Simulation summary

polar orthorhombic (Pca21) Hf0.5Zr0.5O2 with Ca on 3.12% of the cation sites and W on 3.12% of the cation sites, stress-free, one quasi-random Hf15Zr15CaWO64 cell, uniform polarization reversal with the polar and spacer layers swapping roles by DFT (LDA) (remark: the same calculation in r2SCAN+rVV10 missed its lab check; real films switch at far lower fields) -> intrinsic coercive field from max. dE/dP along the path, forward switching 13.3 MV/cm, theoretical intrinsic coercivity from the steepest slope of the polarization-reversal path, backward 11.8 MV/cm
2H-phase MoS₂ (P63/mmc) with 1.56% P-for-S substitution (dopant concentration 5.8×10²⁰ cm⁻³), neutral dopants periodically arranged in the layered bulk, cell fixed to the undoped r2SCAN+rVV10 one, spin-orbit interaction omitted by LAK on r2SCAN+rVV10 geometries (remark: not checked against measurements) -> Ω_cell × rms hole–dopant matrix element M_kk′ for k and k′ 0.57 Å⁻¹ apart at 0.48 eV from the band edge 110 eV Å³
loss of one H atom from adsorbed SiH₂F to the Co/Si-terminated CoSi₂(110) surface, leaving SiHF* and H* by optB88-vdW//rev-vdW-DF2 (remark: not checked against measurements) -> reaction energy for separately adsorbed reactants and products 0.12 eV
a-In–Ga–Zn–O with cation ratio In:Ga:Zn = 10:1:1, O atom (bonded to 4 In at 2.12 to 2.26 Å), pristine, quenched model 7 by HSE06 on r2SCAN geometries (remark: such values missed their lab check; a learned potential made the glass) -> ¹⁷O NMR quadrupolar coupling parameter C_Q 1.91 MHz
gas-phase formation of GeCl₃PH₂ and HCl from GeCl₄ and PH₃ by protonolysis by transition-state theory with Eckart tunneling on r2SCAN-D4//ωB97X-D3(BJ) (remark: the same calculation in ωB97M-V missed its lab check on rates) -> log₁₀[k_∞(100 °C)/(cm³ molec⁻¹ s⁻¹)] -30.5, log₁₀[k_∞(200 °C)/(cm³ molec⁻¹ s⁻¹)] -26.8, log₁₀[k_∞(300 °C)/(cm³ molec⁻¹ s⁻¹)] -24.3, log₁₀[k_∞(400 °C)/(cm³ molec⁻¹ s⁻¹)] -22.5
short-circuited TiN(111)/Hf₀.₅Zr₀.₅O₂(001)/TiN(111) capacitor with a polar Pca2_1 film and Ti-terminated electrodes, 8 cation planes thick, ordered alloy, rock-salt TiN strained to fit the film, abrupt single-domain model, polarization counted from cubic fluorite, with 1/2 F added for each outermost cation at its top interface, at the bottom electrode by r2SCAN+rVV10 (remark: this method missed its lab check; sensitive to spin; includes any change in the interface's bonding) -> ΔΦ_B for electrons (P away from electrode − P toward electrode) 0.54 eV, effective interfacial screening length 0.046 Å
AlN, zirconium–calcium complex (Zr(Al)–Ca(Al)), charge +1, spin 1/2, about C1 symmetry, nucleus: Al with 4 N at 1.85 to 1.90 Å, 1.9 Å from the atom with the most spin, the higher in isotropic coupling's size of 2 such by DFT-HSE06 -> e²qQ/h of ²⁷Al 6.64 MHz, asymmetry parameter of the electric-field-gradient (EFG) tensor 0.75, integrated spin magnetization in the atom's Voronoi volume -0.005 electrons, s-projected spin magnetization within the atom's PAW sphere -0.003 electrons, l = 1 component of the spin population in the atom's PAW sphere -0.006 electrons, d-orbital spin population in the atom's PAW sphere 0.003 electrons
one S atom on free-standing monolayer h-BN, 21.8° tilt grain boundary (pentagons and heptagons, B–B bonds), inequivalent top and bottom sides of the relaxed defect, top assigned to one of them by convention by r2SCAN+rVV10 (remark: barely checked against measurements; a lower site may be missing) -> BE at the most stable site (vs. gas-phase atom, positive if bound) 3.54 eV, relative stability vs an adatom on the pristine sheet at the deepest site (negative = more stable) -2.79 eV
cleavage of the Ga–N bond by HF in water for the GaF₂(H₂O)-NHGa(OH)₂(H₂O) cluster model of GaN, extra explicit waters: 3, etchant: 1 M, path: new group binds to the metal first by r2SCAN-D4/SMD//B3LYP-D4 (remark: this method missed its lab check; includes the metal's uptake of water; the metal may hold too few waters; forms with a further bridge, which can be much lower, were left out) -> Gibbs free energy of the reactant complex relative to the separated reactants at 25 °C -27.1 kJ mol⁻¹, G(TS1) − G(separated reactants) for Ga–F bond formation with H transfer at 25 °C -8.0 kJ mol⁻¹, ΔG of the intermediate vs. separated reactants (bond intact, new ligand other than H2O on the metal, 25 °C) -35.7 kJ mol⁻¹, free-energy change from the separated reactants to the second transition state (Ga–N bond scission accompanied by hydrogen transfer) at 25 °C 20.7 kJ mol⁻¹, free energy of the product complex with respect to the isolated reactants at 25 °C -63.2 kJ mol⁻¹
clean m-HfO₂(1̄11), F atom (bonded to Si, and to Hf of the surface; F-Si 1.68 Å, F-surface Hf 2.32 Å) of intact adsorbed SiF4, adsorption density 0.76 nm⁻² by HSE06 ΔSCF on r2SCAN+rVV10 geometries (remark: its lab check passed, but had no case like this; at best metastable, as a reacted form is lower) -> F 1s binding energy (referenced to the vacuum level of the adsorbate-free surface, calibrated to one measured line) 692.01 eV
orthorhombic TiSi₂ [Cmcm, orthorhombic], vacancy-mediated rhenium diffusion, Ti-site substitution plus Ti vacancy, a < c < b cell convention, element-rich limits at the elemental phases or spontaneous vacancy onset, ignoring other compounds by PBEsol on r2SCAN geometries (remark: the same calculation in r2SCAN missed its lab check; an upper bound; diffusion in real samples may be far faster) -> diffusion activation energy at the equilibrium vacancy concentration under Ti-rich conditions 7.34 eV, diffusion activation energy at the equilibrium vacancy concentration under Si-rich conditions 5.32 eV
amorphous-phase In₂O₃, In atom (with a share of the trapped electrons; neighbours O at 2.20, 2.22, 2.30, 2.41 and 2.42 Å; nearest metal In at 2.84 Å; 1.85 Å from the defect) at an O vacancy with one H 2.1 Å away (charge -1; as H on metal; the missing O was bonded to 3 In; the metals nearest to the vacant site are In at 1.6 Å, In at 1.8 Å, In at 2.1 Å, In at 3.6 Å and In at 3.8 Å) by DFT-r2SCAN (remark: such values missed their lab check, which had only other elements; a learned potential made the glass; it may ionize in a larger cell; metals trap two of the electrons, and in HSE06 such forms are almost never as stable as charge +1) -> ¹¹⁵In NMR quadrupolar coupling parameter C_Q -297 MHz, EFG tensor asymmetry 0.40